{"compound": "intermetallic FePdSn2Pb2", "space_group": "C2", "method": "PBE", "remark": "doubtful: it includes the strain energy of another functional's geometry", "mixing energy relative to FePdPb4 and FePdSn4 in the I422 structure [meV atom⁻¹]": 21.83}